* oxygen vacancy near the SiO2/Si(110) interface, 2-coordinated site (all Si) in amorphous SiO2, 4.7 Å away from interface 2: TASK (remark: one site in one model; one charge is only metastable; the same calculation in HSE06 missed its lab check) transition level above valence band of Si (+2/0) -1.31 eV, transition level above valence band of Si (+1/0) -2.87 eV